DFT results

With revPBE, we obtain for As3Ga5InP3 in Cm a hole mass (harmonic mean over directions) of 0.177 m_e.
Calculations on AlGa3Sb4 in R3m with LDA yield a lattice constant a of 4.300 Å and a lattice constant c of 42.04 Å.
With r2SCAN, we obtain for a CoHfNiSi2(010) slab in C2/m (5.5 Å film) a work function of 4.65 eV.
With HSE06@PBE, we obtain for a CO4Si(110) slab in C2221 (13.3 Å film) a computed smallest direct gap of 5.160 eV.
Calculations on N substituting for O (site 5 of 6) in MgZnO2 in P3m1 (1 in 18) with PBEsol yield a net spin moment of the cell of 0.963 μB and a largest spin moment on one atom of 0.496 μB.
With RPBE, we obtain for an α-lead fluoride(010) slab in Pnma (9.6 Å film) (remark: doubtful: it includes the strain energy of another functional's geometry) a surface energy of 0.16 J/m2.
Calculations on AgSb3Ta2 in P-4m2 with PBE yield a density of states within about 0.4 eV of the Fermi level of 0.487 states/eV per atom.
Calculations on a neutral interstitial hydrogen atom (H_i) in 2H-molybdenum diselenide in P63/mmc (24-atom cell) with r2SCAN+rVV10 yield a computed widest gap near the Fermi level of 0.669 eV and a computed gap between filled and empty levels of 0.000 eV. As measured, undoped MoSe2 (2H, P63/mmc) has a band gap of 1.1 eV (bulk, indirect).
Calculations on silver on the gold site (AgAu) in half-Heusler AuScSn (1 in 16) with r2SCAN yield a lattice constant a of 6.466 Å, a mean distance from the doped site to its 8 nearest neighbours of 2.802 Å and a change in volume per atom of 0.048 %.
With PBE, we obtain for an IrO4Pt(100) slab in P-421m (9.1 Å film) a density of states within about 0.2 eV of the Fermi level of 0.608 states/eV per atom.
Calculations on B4HfV in Immm with PET-OMAD-S (machine-learned potential) yield a transverse speed of sound in a polycrystal of 5.080 km/s and an elastic Debye temperature of 804.7 K.
Calculations on a sheet of Al5GaSe6 with MS2 (remark: doubtful: it includes the strain energy of another functional's geometry) yield a formation energy of -0.79 eV/atom.
Calculations on Si5Sn in P3m1 with r2SCAN (remark: doubtful: the gap is so narrow that the bands may be inverted) yield a mean electron effective mass of 0.29 m_e.
Calculations on a neutral As vacancy (next to 1 Al and 3 Ga) in GaAl2As3 in P3m1 (24-atom cell) with PBEsol yield a computed gap between filled and empty levels of 0.000 eV.
With PBE, we obtain for O4TiW in P2/c a lowest optical phonon at the zone centre (negative if imaginary) of -89.08 cm⁻¹.
Calculations on Co3Ga12Ir in Amm2 with LDA (remark: doubtful: it includes the strain energy of another functional's geometry) yield an energy of mixing from IrGa3 and CoGa3 in the P42/mnm structure of -1.735 meV/atom.
Calculations on a Ge2HfPt(100) slab in Pmn21 (5.7 Å film) with PBE yield a work function of 4.35 eV.
Calculations on a BrClLi2(110) slab in P4/mmm (16.0 Å film) with HSE06@PBE yield an electron affinity of 1.27 eV.
With PET-OMat-S (machine-learned potential), we obtain for a PbSSeSn(11-20) slab in R3m (6.4 Å film) a surface energy of 0.39 J/m2.
With r2SCAN, we obtain for indium on the titanium site (InTi) in O4RuTi in Cmmm (1 in 4) a density of states within about 0.4 eV of the Fermi level of 0.254 states/eV per atom, a spin polarisation near the Fermi level of -72.92 %, a net spin moment of the cell of 8.998 μB and a largest spin moment on one atom of 1.267 μB.
Calculations on the (11-20) surface of HgAs2O6 in P-31m (5.0 Å film) with PBE yield a computed smallest direct gap of 2.576 eV.
Calculations on B27 titanium monosilicide with PBE+D2 yield a density of states within about 0.2 eV of the Fermi level of 0.313 states/eV per atom.
Calculations on InBAl2Sb4 in Pmm2 with TPSS yield a density of states within about 0.4 eV of the Fermi level of 0.053 states/eV per atom.
With PBEsol, we obtain for GeIrNi in P4/nmm (remark: doubtful: the average over energy may be far from the value at the Fermi level itself, and can even change the other way) a density of states within about 0.4 eV of the Fermi level of 0.820 states/eV per atom.